Computed values

We ran RPBE on r2SCAN+rVV10 geometries on a shorted capacitor of wurtzite Al0.67Sc0.33N (0001) between Al(111) electrodes (8 cation planes thick, ordered alloy with zigzag chains of the rarer cation, fcc Al strained to fit the film, abrupt single-domain model, with 1 N added for each outermost cation at its top interface) (remark: not checked against measurements; an electrode reconstructed; a band edge is near the Fermi level in r2SCAN+rVV10, so carriers may spill into the film) and found that its average electron barrier of the two contacts, poled up minus poled down is -0.83 eV.